Computed values

Boltzmann equation in r2SCAN+U+rVV10 predicts that NiMgGeO4 in Imma (temperature: 300) (remark: without scattering by spins) has a directionally averaged lattice thermal conductivity κ_lat at room temperature from r2SCAN+U with van der Waals corrections of 34.3 W/mK, a lattice thermal conductivity along the least conductive direction at room temperature (BTE, r2SCAN+U) of 32.95 W/mK and a κ_lat anisotropy ratio (max/min) at room temperature from BTE calculations using r2SCAN with a Hubbard U correction of 1.10.